Calculated properties

formula & case & method & remark & result \\
\hline
amorphous SiO$_{2}$ with 4.1×10¹⁴ OH/cm² & reaction O-[C3H9Si]* + Si(NCO)4 → O-Si(NCO)3* + [C3H9Si]NCO at a full inhibitor layer of (dimethylamino)trimethylsilane (bound by SiMe3(NMe2) + H* → SiC3H9* + C2H7N; 2.8 per nm²), supercell area of 1.45 nm² & ωB97M-V//r²SCAN+rVV10 & not checked against measurements; an unconfirmed saddle; one patch of a glass that a learned potential made; the slab has a lower form & transition-state energy relative to the separated reactants 1.60 eV; surface reaction barrier starting from the adsorbed state 2.47 eV \\
clean (0001) facet of Ru & reaction Co(iPr-amd)2 → C16H33CoN4* + H* (by C-H scission; Co(iPr-amd)2 = bis(N,N'-diisopropylacetamidinato)cobalt), supercell area of 1.57 nm² & r²SCAN+rVV10 & this method missed its lab check on barriers; the adsorbed molecule has a nearly broken bond & surface reaction barrier starting from the adsorbed state 0.46 eV \\
clean (111) facet of Cu & reaction SiH3(NSi2H6) → SiH3* + NSi2H6* at a full inhibitor layer of aniline (bound by aniline → C6H6N* + ½ H2; 5.4 per nm²), less one molecule per cell,, supercell area of 1.48 nm² & rev-vdW-DF2//r²SCAN+rVV10 & not checked against measurements; includes a rearrangement of the surface; other bonds change too; the inhibitors move aside, over an unknown barrier & energy of the adsorbed products relative to the separated reactants 0.35 eV \\
bare W(110) & reaction MoCl5 → MoCl4* + Cl* at a full inhibitor layer of (dimethylamino)dimethyl(3,3,3-trifluoropropyl)silane (bound by SiMe2(C2H4CF3)(NMe2) → SiC6H13NF3* + CH3*; 1.3 per nm²), less one molecule per cell,, 1.48 nm² cell, gas at 10 Pa & transition-state theory on rev-vdW-DF2//r²SCAN+rVV10 & not checked against measurements; a higher saddle may lie on the way; an unconfirmed saddle; with estimated vibrations & log10 of the first-order rate constant for reaction of the adsorbed species, in s⁻¹, at 400 °C 11.1 \\
bare TiN(100) & reaction [C4H9S]* + Ru(acac)2(CO)2 → [C4H9S]Ru(acac)2(CO)* + CO (Ru(acac)2(CO)2 = bis(acetylacetonato)dicarbonylruthenium) at a full inhibitor layer of butanethiol (bound by BuSH → C4H9S* + ½ H2; 5.6 per nm²), 1.78 nm² cell, gas at 10 Pa & transition-state theory on optB88-vdW//r²SCAN+rVV10 & not checked against measurements; from a constrained structure, not a true saddle; the final products' energy is unknown; the reference layer relaxed to a lower form; with estimated vibrations & common logarithm of the net per-site reaction rate in s⁻¹ at 150 °C, competition from other reactions ignored -76.3; common logarithm of the net per-site reaction rate in s⁻¹ at 250 °C, competition from other reactions ignored -62.7; common logarithm of the net per-site reaction rate in s⁻¹ at 350 °C, competition from other reactions ignored -53.5 \\
amorphous HfO$_{2}$ with 6.7×10¹⁴ OH/cm² & reaction Hf(NMe2)4 → HfC8H24N4(H)* (in which the surface's O-H bond parts, with what it took from the surface in brackets; Hf(NMe2)4 = tetrakis(dimethylamido)hafnium) at a full inhibitor layer of butyl(dimethylamino)dimethylsilane (bound by SiMe2(nBu)(NMe2) + H* → SiC6H15* + C2H7N; 2.5 per nm²), less one molecule per cell,, supercell area of 1.19 nm² & r²SCAN+rVV10 & one patch of a glass that a learned potential made & d$_{TS}$(N–H), reacting atoms 1.43 angstrom; d$_{TS}$(O–H), reacting atoms 1.11 angstrom \\
amorphous Al$_{2}$O$_{3}$ with 7.2×10¹⁴ OH/cm² & reaction O-H* + SiMe2(NMe2)2 → O-SiMe2(NMe2)* + HNMe2 (SiMe2(NMe2)2 = bis(dimethylamino)dimethylsilane), supercell area of 1.11 nm² & rev-vdW-DF2//r²SCAN+rVV10 & not checked against measurements; one patch of a glass that a learned potential made; the slab has a lower form & energy of the adsorbed products relative to the separated reactants -1.29 eV; desorption energy of the gaseous by-product 0.39 eV \\
wurtzite CoO(0001) with 5.7 bridging OH per nm² (a model of cobalt's native oxide) & reaction MoO2Cl2 → MoO2Cl* + Cl* at a full inhibitor layer of 3-hexyne (bound by hexyne + H* → C6H11*; 2.8 per nm²), 1.40 nm² cell & r²SCAN+rVV10 & not checked against measurements; other bonds change too & energy of the adsorbed products relative to the separated reactants -1.25 eV \\
clean (110) facet of Mo & MoF6 adsorbed on a full inhibitor layer of 3-hexyne (bound by hexyne → C6H9* + ½ H2; 3.3 per nm²), supercell area of 1.54 nm² & transition-state theory on r²SCAN+rVV10 & not checked against measurements; it binds more strongly between the inhibitors; the adsorbed precursor is ionized, so this holds only at about one per cell; with estimated vibrations & Arrhenius desorption activation energy of the intact molecule at 400 °C 1.36 eV; log10 of the pre-exponential for desorption of the adsorbed molecule without reaction, in s⁻¹, at 400 °C 15.3; log10 of the molecular desorption rate constant in s⁻¹ at 250 °C 2.2; log10 of the molecular desorption rate constant in s⁻¹ at 400 °C 5.2; log10 of the molecular desorption rate constant in s⁻¹ at 550 °C 7.0 \\
β-Si$_{3}$N$_{4}$(0001) surface with OH and NH densities of 6.0 and 6.0 nm⁻², respectively & reaction N-H* + Ru(C6H6)(chd) → N-Ru(C6H6)(chd·H)* (Ru(C6H6)(chd) = (benzene)(1,3-cyclohexadiene)ruthenium), 1.50 nm² periodic slab, gas held at 10 Pa & transition-state theory on r²SCAN+rVV10 & this method missed its lab check on sticking probabilities; a higher saddle may lie on the way; a lower path may exist; a spin crossing wasn't calculated; other bonds change too; the path runs on past a lower product; the product can fall back, so it assumes a further step that takes 1 s; the saddle may be that of another motion; the slab has a lower form; with estimated vibrations & common logarithm of the net per-site reaction rate in s⁻¹ at 150 °C, competition from other reactions ignored -41.5; common logarithm of the net per-site reaction rate in s⁻¹ at 250 °C, competition from other reactions ignored -36.4; common logarithm of the net per-site reaction rate in s⁻¹ at 350 °C, competition from other reactions ignored -32.9; common logarithm of the net per-site reaction rate in s⁻¹ at 450 °C, competition from other reactions ignored -30.3 \\
Si0.5Ge0.5(100), with OH on each dimer's Si and H on its Ge, on alternate sides of the row & bis(ethylcyclopentadienyl)ruthenium adsorbed on a full inhibitor layer of (dimethylamino)trimethylsilane (bound by SiMe3(NMe2) + H* → SiC3H9* + C2H7N; 3.3 per nm²), 1.22 nm² cell, gas at 10 Pa & transition-state theory on ωB97M-V//r²SCAN+rVV10 & not checked against measurements; one random arrangement of the alloy; with estimated vibrations & log10 θ$_{eq}$ of the intact molecule at 250 °C, neglecting reactions -9.0 \\
amorphous MoO3 with 4.1 OH per nm² (a model of molybdenum's native oxide), carrying the product of Mo(MeCp)(CO)2(NO) → Mo(MeCp)(CO)(NO)* + CO & reaction Mo(MeCp)(CO)(NO)* + H2 → MoH(CO)(NO)* + MeCpH, supercell area of 1.46 nm² & optB88-vdW//r²SCAN+rVV10 & not checked against measurements; one patch of a glass that a learned potential made; the precursor's own reaction is doubtful & energy of the adsorbed products relative to the separated reactants 0.51 eV \\